DFT results

Crystal	Space group	Method	Result
Hf2NbNi6Ga3	Immm	LDA	near-Fermi-level density of states (DOS, window half-width ≈ 0.4 eV) 0.664 states/eV per atom
Ta2NbVS8	Pmm2	r2SCAN+D3(BJ)	near-Fermi-level density of states (DOS, window half-width ≈ 0.4 eV) 0.316 states/eV per atom; largest local magnetic moment (spin contribution) 1.360 μB
LaCu2Si2	Fmmm	PBEsol	near-Fermi-level density of states (DOS, window half-width ≈ 0.4 eV) 0.297 states/eV per atom; shear modulus (VRH average) 75.06 GPa; aggregate Young's modulus Y (VRH) 186.0 GPa; maximum zone-centre vibrational frequency of the computational cell 382.4 cm^-1; polycrystalline Poisson's ratio ν (Hill average) 0.239; longitudinal sound speed in the polycrystalline material 5.827 km s⁻¹
In2BiSb3Te2	P1	LDA	near-Fermi-level density of states (DOS, window half-width ≈ 0.4 eV) 0.344 states/eV per atom